Simulation summary

Crystal & Space group & Theory & Result \\
\hline
C10H19NO6 & P1 & r²SCAN+rVV10 & electron effective mass me* (15° off the b-axis) 1.9 m_e; electron effective mass at 14° from the normal to the ab plane 2.0 m_e; electron effective mass along a direction 8° from [100] 3.5 m_e \\
C15H18N4O3 & P21 & r²SCAN+rVV10 & electron effective mass along b 30 m_e; electron effective mass along [101] 36 m_e \\
SrAl2TeO6 & C2/c & r2SCAN & electron effective mass at 4° from the c axis 1.8 m_e; electron effective mass along b 2.8 m_e; electron effective mass at 4° from the normal to the bc plane 4.7 m_e \\
Na2ZnSi2O6 & C2/c & r2SCAN & electron effective mass along b 0.47 m_e; electron effective mass along an axis tilted 21 degrees from [101] 0.48 m_e; electron effective mass along an axis tilted 5 degrees from [10−1] 0.51 m_e \\